BiSbSeTe2 (R3m), sheet, 2 layers | PBE+D3(BJ) | theoretical minimum direct band gap 0.470 eV
phenacite-type germanium nitride(0001) surface, film thickness 7.7 Å | PW91 | E_vac − E_CBM 5.10 eV
SnTi2ZrTe8 (P2/m), sheet, thickness of 3 layers | r²SCAN | electron work function 5.10 eV
B20 CoSi (P213), (001) surface, 4.4 Å film | PET-OMat-S (machine-learned potential) | surface formation energy 1.92 J m⁻²
GaInPSb (P3m1) | GGA-PBE | mean density of states in a window of roughly ±0.2 eV centred on EF 0.168 states/eV per atom | mean Fermi speed 3.424 10⁵ m/s
Hf3SeS5 (P31m), sheet, 1 monolayer | HSE | E_vac − E_CBM 4.86 eV
AlGaO3 (R32) | PBE+D3 (remark: doubtful: it includes the strain energy of another functional's geometry) | enthalpy of formation -2.45 eV/atom
Pb2TeS (P4/mmm), (110) surface, 12.6 Å film | TPSS (remark: doubtful: it includes the strain energy of another functional's geometry) | surface formation energy 0.06 J m⁻²